{"compound": "Cr2Mn3H5", "space_group": "C2/m", "system": "(21-1) surface", "method": "r2SCAN", "WF [eV]": 4.55}
{"compound": "Co2 Ge1 Zr1 (111)", "space_group": "Fm-3m", "method": "r2SCAN", "WF [eV]": 4.75}
{"compound": "CeSm2Ru2", "space_group": "C2/c", "system": "(221) surface", "method": "r2SCAN", "WF [eV]": 2.87}
{"compound": "O4 Pd1 Ti1 (010)", "space_group": "Cmmm", "method": "r2SCAN", "WF [eV]": 6.91}
{"compound": "Al1 Nb3 (111)", "space_group": "P42/n", "method": "r2SCAN", "WF [eV]": 4.01}
{"compound": "Mn2 Si2 Y1 (103)", "space_group": "I4/mmm", "method": "r2SCAN", "WF [eV]": 3.78}
{"compound": "Mo1 Ni3 Ti4 (201)", "space_group": "P4/mmm", "system": "without spin polarization", "method": "r2SCAN", "WF [eV]": 4.23}
{"compound": "O1 Zr4 (010)", "space_group": "Cmce", "method": "r2SCAN", "WF [eV]": 3.50}